{"formula": "near-interface Si dangling bond with three O back-bonds at SiO₂/Si(001)", "case": "3.1 Å into the amorphous SiO2 from interface 1, total charge 0, reaction: Si-H + H2O → Si-OH + H2", "xc": "r2SCAN+rVV10", "remark": "one path at one site in one model; not checked against measurements", "forward barrier [eV]": 1.68, "reverse barrier [eV]": 2.41, "reaction energy (final less initial state) [eV]": -0.73}
{"formula": "the aqueous cleavage of the Ge-Si bond of Ge(SiH3)(OH)2-SiH3 (a cluster model of SiGe) by HF", "case": "1 further explicit water, etchant at 1 mol/L, direct path with no adduct", "xc": "ωB97M-V/SMD//B3LYP-D4", "remark": "this method missed its lab check; the change with temperature is unreliable; ωB97M-V's barriers for Ge and SiGe are far above those from measured etch rates", "Gibbs energy barrier at 80 °C (largest rise from the reactants or any minimum reached first) [kJ/mol]": 200.3, "log10 of the Eyring rate per bond in s⁻¹ (80 °C, 1 mol/L of etchant)": -16.8}
{"formula": "3C-SiC (space group F-43m) doped with 3.0×10²¹ cm⁻³ Mg occupying 6.25% of the C sites", "case": "regular array of uncharged dopant atoms, r2SCAN-optimized cell of the undoped host, site point group 3m, spin-orbit effects omitted", "xc": "HSE06 on r2SCAN geometries", "remark": "not checked against measurements; another form is close in energy, and other methods may prefer it", "band velocity relative to the undoped band's (corrected for the array's band folding, valence band, at the level that one hole per dopant would reach)": 0.99, "spectral weight kept by the unfolded band (valence band, at the level that one hole per dopant would reach) [%]": 57, "share of the band on Mg (valence band, at the level that one hole per dopant would reach) [%]": 0.4, "share of the band on the replaced atom before doping (valence band, at the level that one hole per dopant would reach) [%]": 4.5}
{"formula": "bare (0001)-oriented titanium surface", "case": "ordered monolayer of the amine C12H27N (R-NH2 → RNH2*, R = dodecyl), coverage 3.85 molecules nm⁻², 2 per surface cell", "xc": "rev-vdW-DF2", "remark": "this kind of calculation missed its lab check; r2SCAN+rVV10's magnetism here may be an artefact; such changes were mostly too negative; without spin, though the layer may be magnetic", "change in work function on coating [eV]": -2.42}
{"formula": "aluminum nitride", "sg": "P6₃mc", "case": "ordered alloy with Bi substituting for 1 of 8 N atoms, wurtzite phase, neutral Al₈N₇Bi cell with P3m1 symmetry, under uniaxial tensile stress in the [0001] direction", "xc": "HSE06 on r2SCAN geometries", "remark": "not checked against measurements; earlier instabilities weren't tested", "ideal tensile strength (estimated at r2SCAN's peak strain) [GPa]": 20.8}
{"formula": "Cl-covered Si(111)", "case": "reaction GeH2(g) + Cl* → GeH2Cl* (insertion in a surface bond) at a surface Si atom, 1.15 nm² cell", "xc": "r2SCAN+rVV10", "length of the new Ge-Si bond in the product [Å]": 2.44, "length of the new Ge-Cl bond in the product [Å]": 2.16}
{"formula": "amorphous Si₄₀O₇₀ (SiOₓ, x = 1.75)", "case": "reaction Si-Si + H2 → Si-H + H-Si of one molecule with one Si-Si bond, reactant complex, at a typical 2.35 Å Si–Si bond, attacked Si bonded to 3 O and 1 Si, leaving Si to 3 O and 1 Si at 105°, 112° and 116° to the bond", "xc": "r2SCAN+rVV10", "remark": "the glass is a bond-switching model", "distance from the attacked Si to the leaving Si [Å]": 2.35, "distance from the attacked Si to the molecule's attacking H [Å]": 6.00, "distance from the molecule's attacking H to the transferred H [Å]": 0.75, "distance from the leaving Si to the transferred H [Å]": 5.12}
{"formula": "the reaction Cu(dmap)2* → Cu(CH3N(CH3)CH2CH(CH2)O)(dmap)* + H* on Al-terminated θ-CuAl2(001) precovered with 3.8 CH3 per nm²", "case": "1.83 nm² cell, dmap: 1-dimethylamino-2-propoxide", "xc": "r2SCAN+rVV10//rev-vdW-DF2", "remark": "the same calculation in rev-vdW-DF2 missed its lab check on clean surfaces' barriers; the surface itself rearranges; the layer rearranges into a higher form than its reference, and a lower one may exist; a pose with a barely broken bond is lower; an adsorbed state may be short-lived; the search may have missed a lower arrangement of the layer", "activation barrier from the adsorbed reactant [eV]": 1.52}
{"formula": "hexagonal boron nitride", "case": "B–Al defect pair (B_N–Al_B), at the measured lattice, charge +3, spin 1/2, about Cs symmetry, nucleus: N with 3 B at 1.43 to 1.49 Å, 3.17 Å from the atom with the most spin, mean of 2 alike", "xc": "DD-PBE0 on HSE06 geometries", "isotropic ¹⁴N hyperfine coupling a [MHz]": 1.34, "axial ¹⁴N hyperfine coupling b (A∥ = a + 2b) [MHz]": 1.39, "quadrupole coupling eQVzz/h of ¹⁴N [MHz]": 0.92, "net spin on the atom (in its Voronoi cell) [electrons]": 0.024}
{"formula": "amorphous InGaZnO4 of low density (5.24 g/cm³)", "case": "Zn atom (neighbours O at 1.88 and 1.89 Å; H at 1.56 Å; nearest metal Zn at 2.93 Å; 1.56 Å from the defect) at an O vacancy with one H 2.5 Å away (charge 0; as H on metal; the missing O was bonded to 1 Ga and 2 Zn; the metals nearest to the vacant site are Ga at 1.7 Å, Zn at 1.8 Å, Zn at 2.2 Å, Ga at 3.5 Å and Zn at 3.6 Å)", "xc": "r²SCAN", "remark": "a learned potential made the glass; this form is never the stable one in HSE06", "net s spin on the atom (in its PAW sphere) [electrons]": -0.002, "net p spin on the atom (in its PAW sphere) [electrons]": 0.005, "net d spin on the atom (in its PAW sphere) [electrons]": 0.009}
{"formula": "molybdenum monocarbide", "sg": "P6̄m2", "case": "Fᵢ migration, kick-out path with F replacing lattice C, fastest axis [001]", "xc": "PBEsol + harmonic transition-state theory on rescaled r2SCAN geometries and vibrations", "remark": "not checked against measurements; most of the impurity would be trapped at vacancies, so a measured diffusivity would be lower", "log10 of the diffusivity in m²/s (100 °C)": -42.0, "log10 of the diffusivity in m²/s (400 °C)": -26.2, "log10 of the diffusivity in m²/s (800 °C)": -18.8, "activation energy of diffusion (Arrhenius slope at 400 °C) [eV]": 2.62, "log10 of the diffusion prefactor D0 in m²/s (400 °C)": -6.5}
{"formula": "ordered ZnSe₀.₂₅S₀.₇₅", "sg": "P4̄3m", "case": "In atom occupying a Zn lattice site, ordered alloy, under the most favorable growth conditions for the defect, Δμ_In = 0 eV and Δμ_Zn = -0.34 eV relative to the elemental phases", "xc": "r2SCAN with HSE06 band edges", "remark": "not checked against measurements", "formation energy with Fermi level at valence band top (charge +1) [eV]": -1.22, "formation energy with Fermi level at valence band top (charge -1) [eV]": 4.34, "formation energy with Fermi level in mid gap [eV]": 0.29}